Calculated properties

r2SCAN with HSE06 band edges gives Y on B's site in zinc-blende BP (F-43m) (remark: not converged with the cell's size; less sure for a partly filled d or f shell) a transition level ε(+2/+1) measured from the VBM of 0.32 eV and a transition level ε(+2/+1) measured down from the CBM of 1.64 eV.
rev-vdW-DF2 predicts that a vacancy of S beside a vacancy of S in the same plane in free-standing monolayer MoSSe (Janus 2H) (remark: the same atoms are lower as another defect; such values missed their lab check) has a transition level ε(+1/0) measured from the VBM of -0.14 eV, a transition level ε(+1/0) measured down from the CBM of 1.75 eV, a (+1/0) charge transition level relative to the vacuum level of -6.00 eV, a transition level ε(0/-1) measured from the VBM of 1.45 eV, a transition level ε(0/-1) measured down from the CBM of 0.16 eV and a (0/-1) charge transition level relative to the vacuum level of -4.41 eV.